DFT results

Crystal & Case & Theory & Remark & Change in transition-state energy from the clean surface, with both energies relative to the gas [eV] \\
\hline
the reaction Mo(C6H6)2* → Mo(C6H6)* + C6H6* on Mo(110) precovered with 4.6 NH per nm² & 1.75 nm² cell & r2SCAN+rVV10//rev-vdW-DF2 & the same calculation in rev-vdW-DF2 missed its lab check on clean surfaces' barriers; the clean surface's value is doubtful; the saddle is mainly another motion than the bond's breaking; it binds differently on the clean surface & 1.79 \\
reaction Ru(EtCp)(dmpd)* → Ru(cyclo[C(CHCH3)CHCHCHCH])(dmpd)* + H* on Ru(0001) precovered with 0.6 (EtCp) per nm² & 1.59 nm² cell, dmpd: 2,4-dimethylpentadienyl & RPBE//rev-vdW-DF2 & - & 0.37 \\